First-principles data

Within rev-vdW-DF2, the reaction Ni(tmeda)* → Ni* + tmeda* on Si-terminated NiSi2(111) (tmeda: tetramethylethylenediamine) is found to have a Ni–N distance in the transition state, breaking bond of 3.02 Å, a magnitude of the TS imaginary frequency with the slab atoms held fixed of 51 cm-1, a net Bader charge of the adsorbate at the transition state of -0.26 e and an E_ZPE(TS) − E_ZPE(IS) of -0.02 eV. Within optB88-vdW//rev-vdW-DF2, the reaction CH3NH* → CH2NH* + H* on Si-terminated NbSi2(10-12) (remark: not checked against measurements) is found to have a reaction energy at infinite separation of the adsorbed species of 0.51 eV. Within PBE0-D3(BJ)//ωB97X-D3(BJ), an intermediate of the gas-phase reaction WCl5 + Si(OCH3)(OSiH3)3 → W(OSi(OSiH3)3)Cl4 + CH3Cl (doublet, whose only reacting bonds are the old W-Cl and the new W-O; second reactant: a molecular model of a methoxy group; surface modeled: silica) (remark: not checked against measurements; strong spin-orbit coupling is left out) is found to have an enthalpy minus the summed enthalpies of the isolated reactants, all at 298 K of 46.2 kJ mol⁻¹. Within transition-state theory on ωB97M-V//r2SCAN+rVV10, the reaction O-H* + HfCp2Me2 → O-Hf(C5H5)Me2* + CpH (HfCp2Me2 = bis(cyclopentadienyl)dimethylhafnium) on hydroxylated m-ZrO2(-111) surface (4.5 bridging OH/nm²) (1.33 nm² cell, gas at 10 Pa) (remark: r2SCAN+rVV10 missed its lab check on sticking probabilities; a lower path may exist; includes a rearrangement of the surface; with estimated vibrations) is found to have a log k (base 10, k in s⁻¹) for the surface reaction from the adsorbed state at 250 °C of 3.5. An H atom (neighbours Zn at 1.68 Å (which has 3 O), Ga at 1.72 Å (4 O); nearest O at 2.44 and 2.45 Å) at interstitial H (charge -1; as H on metal; nearest metals Zn at 1.7 Å, Ga at 1.7 Å, Zn at 3.1 Å, Ga at 3.2 Å and Zn at 3.2 Å) in amorphous Ga-Zn oxide (Ga:Zn = 5:1) was studied in DFT (r2SCAN) (remark: such values missed their lab check, which had only other elements; a learned potential made the glass; usually not the lowest form at this charge; includes a lasting rearrangement of the glass), where its ²H NMR quadrupolar coupling parameter C_Q equals 0.078 MHz and its EFG tensor asymmetry equals 0.18. the activated complex in the gas-phase reaction between WCl5 and Si(CH3)(OSiH3)3 yielding W(CH3)Cl4 and SiCl(OSiH3)3 (doublet path; second reactant: a molecular model of a methyl; surface modeled: a low-k organosilicate) was studied in ωB97X-D3(BJ), where its interatomic distance R(Si-Cl) of the incipient bond equals 2.55 Å and its Mayer bond order of the forming Si-Cl bond equals 0.48. Ru2Si (space group Pnma) (r2SCAN structure, axes b < a < c) was studied in DFT (r2SCAN), where its ρ₀λ product along a (constant mean free path approximation) equals 15.8 ×10⁻¹⁶ Ω m², its ρ₀λ product along b (constant mean free path approximation) equals 9.16 ×10⁻¹⁶ Ω m², its ρλ along the c axis at constant λ equals 14.3 ×10⁻¹⁶ Ω m² and its ρ·λ (constant-MFP model, with ρ taken as 3/Tr σ) equals 12.4 ×10⁻¹⁶ Ω m². the reaction Ta(CH3)* + H* → Ta* + CH4* on Al-terminated Al3Ta(110) was studied in harmonic transition-state theory on optB88-vdW//rev-vdW-DF2 (remark: the same calculation in rev-vdW-DF2 missed its lab check on barriers; the saddle is only one stage's, and another may be higher; a lower minimum lies just before the saddle; DFT didn't follow the whole path), where its base-10 logarithm of the per-site forward rate constant in s⁻¹ at 200 °C and unit coverages equals 6.9, its base-10 logarithm of the per-site forward rate constant in s⁻¹ at 300 °C and unit coverages equals 7.9 and its base-10 logarithm of the per-site forward rate constant in s⁻¹ at 400 °C and unit coverages equals 8.7. Within r2SCAN on r2SCAN+rVV10 geometries, a surface Ru atom (bonded to 6 Al and 4 Ru, and to Ti of the adsorbate; 0.1 Å below the adsorbate-free surface's top heavy atom) beside intact adsorbed TiBr4 on clean RuAl(110) (coverage 1.00 per nm²) (remark: partly dissociated, with a bond stretched by over 18%; at best metastable, as a reacted form is lower) is found to have a Bader charge on Ru in the ground state of -1.89 e and a Bader charge of Ru with the core hole (hole charge included) of -1.81 e. Within HSE06 ΔSCF on r2SCAN+rVV10 geometries, an O atom (in a molecule with no bond to the surface; bonded to H and O; accepting an H bond from O, donating an H bond to O) of intact adsorbed H2O2 on α-cristobalite SiO2(101) surface with 4.9 single silanol groups per nm² (coverage 0.61 per nm²) (remark: not checked against measurements; less sure, as electrons probably drifted into a level that the hole pulls down) is found to have an O 1s XPS chemical shift vs. O bonded to both H and O in the free H2O2 molecule of -0.48 eV. Within r2SCAN + harmonic transition-state theory, a near-interface Si dangling bond with one Si–Si and two Si–O back bonds in a stack of SiO2 on Si0.75Ge0.25(110) coherently strained to Si (1.4 Å into the amorphous SiO2 from interface 1, total charge -1, reaction: Si-H + H in a bond of the channel → bare Si + H2) (remark: one path at one site in one model; the bonds that change differ from those named; only H's modes are counted; no tunnelling; the same calculation in HSE06 missed its lab check) is found to have a KIE (kH/kD) of the forward reaction at 125 °C of 3.7 and a KIE (kH/kD) of the forward reaction at 400 °C of 2.2. a free pair of neutral rubidium and indium atoms (lowest electronic state found, relative to the separate atoms) was studied in scalar-relativistic PBE0 (remark: not checked against measurements), where its energy relative to the separated atoms at R = 1.3 Å equals 66.48 eV, its energy relative to the separated atoms at R = 1.4 Å equals 46.31 eV, its energy relative to the separated atoms at R = 1.5 Å equals 32.53 eV, its energy relative to the separated atoms at R = 1.6 Å equals 23.02 eV, its energy relative to the separated atoms at R = 1.8 Å equals 11.74 eV and its energy relative to the separated atoms at R = 2 Å equals 6.077 eV. Within r2SCAN+rVV10//rev-vdW-DF2, Cp adsorbed on Si-terminated TiSi(210) (axes b < c < a) (remark: the same calculation in rev-vdW-DF2 missed its lab check) is found to have a formation energy relative to CH4(g) and H2(g) of 5.38 eV. Within r2SCAN on r2SCAN+rVV10 geometries, a surface N atom (bonded to 3 H and Si; donating an H bond to N; 0.9 Å below the adsorbate-free surface's top heavy atom) beside reacted MeSO3H (split into CH3O3S (on Si) and H (on N)) on amorphous Si3N4 with areal densities of 4.3 × 10¹⁴ NH2/cm² and 4.3 × 10¹⁴ NH/cm² (coverage 0.86 per nm²) (remark: one small patch, and a learned potential made the glass; the surface is metastable, as it has a lower form; other products may be lower) is found to have a Bader charge on N in the ground state of -1.46 e and a Bader charge of N with the core hole (hole charge included) of -1.40 e. Within rev-vdW-DF2, CoH adsorbed on the Co/Si-terminated CoSi(100) surface is found to have a nearest surface Si distance from adsorbate Co of 2.16 Å, a nearest-neighbour distance from adsorbate Co to surface Co of 2.54 Å, a nearest surface Co distance from adsorbate H of 1.62 Å and an intramolecular Co–H bond length of the adsorbed species of 1.72 Å. a free pair of neutral palladium and antimony atoms (lowest electronic state found, spin-unrestricted) was studied in scalar-relativistic r2SCAN, where its N↑ − N↓ at 1.6 Å separation equals 3, its N↑ − N↓ at 1.8 Å separation equals 1, its N↑ − N↓ at 2 Å separation equals 1, its N↑ − N↓ at 2.2 Å separation equals 3 and its N↑ − N↓ at 2.4 Å separation equals 3.